Computed values

When CuSb2S4 (space group No. 227) is calculated with r2SCAN, the stiffness coefficient c11 is 100 GPa, the stiffness coefficient c12 is 57.9 GPa and the stiffness coefficient c44 is 30.3 GPa.